1. Si(100)-(2×1), with one Cl on each dimer atom, etch step (*Si)2SnCl2 + HCl(g) → (*Si)SnCl3 + *SiH (HCl breaking the Sn-Si back bond; once the site has reacted with 1 Cl2; Sn in place of the reacting Si atom), 1.18 nm² cell: r2SCAN+rVV10 (remark: includes the strain of a crowded layer) r(Sn–Cl) (newly formed bond, product) 2.36 angstrom, r(Si–H) (newly formed bond, product) 1.49 angstrom